Calculated properties

Tungsten in an interstitial position in GaAl$_3$P$_4$ (P$\bar{4}$3m) (alloy with ordered site occupancies) was studied in DD-RSH-CAM, where its shortest W–Ga bond length, q = +3 equals 2.64 Å, its shortest W–Ga bond length, q = +2 equals 2.56 Å, its shortest W–Ga bond length, q = +1 equals 2.54 Å and its shortest W–Ga bond length, q = 0 equals 2.52 Å.